Computed values

Within DFT (PBEsol), the (001) surface of Hf6Fe5Co (space group Immm) (19.8 Å film) is found to have an electron work function of 4.32 eV.
Within PET-OMat-S+D3(BJ) (machine-learned potential), the Se$_\text{Cu}$ defect in stannite-type Cu$_{2}$ZnSnS$_{4}$ (1 of 10 replaced) is found to have a ΔE$_{sub}$ of 2.02 eV.
Within DFT (PBEsol), the Nb$_\text{Ta}^{×}$ defect (site 1 of 3) in Ta$_{5}$NbMo$_{6}$ (space group #71) (24-atom simulation cell) is found to have a DOS within ~0.4 eV of E$_{F}$ of 0.716 states/eV per atom.
Within DFT (r2SCAN), the Mn$_\text{Ni}$ defect in TaNbNi (space group #69) (1 of 12 replaced) is found to have a unit cell dimension a of 4.881 Å, a length of lattice vector b of 8.655 Å, a c of 8.827 Å, a mean dopant–neighbour distance over the 10 closest atoms of 2.584 Å and a relative change in volume per atom of 0.106 %.
Within r2SCAN+D3(BJ), the W$_\text{V}$ defect in NaCaVO$_{4}$ (space group #63) (1 of 4 replaced) is found to have a ΔE$_{sub}$ of 2.98 eV.
Within hybrid DFT (HSE06), the Hf$_\text{Ti}$ defect (next to 2 Ge, 2 Mo, 3 Si and 4 Ti) in Ti$_{5}$Mo$_{5}$Ge$_{3}$Si$_{3}$ (space group #8) (1 of 10 replaced) is found to have a DOS within ~0.4 eV of E$_{F}$ of 0.398 states/eV per atom.
Within rev-vdW-DF2, In$_{6}$Ga$_{2}$TeSe$_{5}$S$_{2}$ (space group #8) is found to have an average distance from Se to its 3 nearest neighbors of 2.611 Å and an average distance from Te to its 3 nearest neighbors of 2.806 Å.
The Si$_\text{Ge}$ defect in La$_{4}$GeAs$_{2}$ (space group #122) (1 of 4 replaced) was studied in DFT-LDA (remark: doubtful: it includes the strain energy of another functional's geometry), where its ΔE$_{sub}$ equals 0.39 eV.
a (10-10)-oriented Y$_{2}$RuFe$_{3}$ surface (space group #194) (4.4 Å thick) was studied in DFT (PBEsol), where its DOS within ~0.2 eV of E$_{F}$ equals 1.075 states/eV per atom, its spin polarisation near the Fermi level equals -41.18 % and its largest local magnetic moment (spin contribution) equals 2.449 μ_B.
Within DFT (PBEsol), a (010)-oriented Tl$_{5}$Cl$_{3}$Br$_{2}$ surface (space group #12) (8.8 Å thick) is found to have a calculated E$_{gap}$ of 2.67 eV.
a (101)-oriented Rh$_{4}$Ni surface (space group #87) (9.4 Å thick) was studied in r2SCAN-L, where its DOS within ~0.2 eV of E$_{F}$ equals 1.687 states/eV per atom.
The Na$_\text{Zr}$ defect in Zr$_{2}$V$_{3}$Cr (space group #166) (1 of 8 replaced) was studied in DFT (r2SCAN), where its unit cell dimension a equals 5.303 Å, its c equals 12.08 Å, its mean dopant–neighbour distance over the 16 closest atoms equals 3.167 Å and its relative change in volume per atom equals 1.506 %.
a (10-11)-oriented A-type Y$_{2}$O$_{3}$ surface (space group #164) (16.6 Å thick) was studied in r2SCAN+D3(BJ), where its electron affinity (EA) equals 1.05 eV. Measurements on Y2O3 (Ia-3) find an electron affinity of 1.84 eV.
Within r2SCAN-L, BaCa$_{2}$Sn (space group #63) (remark: doubtful: it includes the strain energy of another functional's geometry) is found to have an E$_{f}$ of -0.52 eV per atom.
a (110)-oriented Mg$_{2}$IrZn$_{2}$ surface (space group #15) (8.5 Å thick) was studied in DFT (r2SCAN), where its electron work function equals 3.67 eV.
Within hybrid DFT (HSE06), the (001) surface of CrAsSe (space group P213) (6.0 Å film) is found to have a net magnetic moment μ of 1.00 μB per atom.
Within DFT (PBEsol), Co substituting for Ni in Ca2Rh3Ni (space group R-3m) (1 in 4) is found to have a ΔE$_{sub}$ of 0.54 eV.
Within DFT (PBEsol), Sr3AsBi (space group Pmmn) is found to have a lowest Γ-point phonon frequency excluding acoustic modes (imaginary reported as negative) of 10.37 1/cm.
Within MACE-MPA-0 (machine-learned potential), the (100) surface of CoPt4Ni4 (space group I4/mmm) (15.8 Å film) is found to have a surface energy of 2.13 J m-2.
Within hybrid DFT (HSE06), the v$_\text{Te}^{×}$ defect (site 3 of 4) in CdHg$_{3}$Te$_{4}$ (space group #160) (32-atom simulation cell) is found to have a calculated maximum bandgap in the neighbourhood of the Fermi energy of 0.645 eV and a calculated energy gap between occupied and unoccupied states of 0.645 eV.
Within DFT (PBEsol), a neutral H interstitial in Fe4CoNi3B4 (space group Amm2) (36-atom cell, from the pure elements) is found to have a defect formation energy of 0.28 eV.
Within r2SCAN+SOC, a (10-10)-oriented Au$_{3}$Cu$_{2}$Zn$_{3}$ surface (space group #189) (12.1 Å thick) (remark: doubtful: it includes the strain energy of another functional's geometry) is found to have a surface energy of 1.10 J m-2.
Nb$_{4}$VC$_{5}$ (space group #12) was studied in MACE-MPA-0 (machine-learned potential), where its E$_{f}$ equals -0.52 eV per atom.
Within HSEsol, Ca$_{3}$SiS (space group #74) is found to have a calculated E$_{gap}$ of 1.04 eV.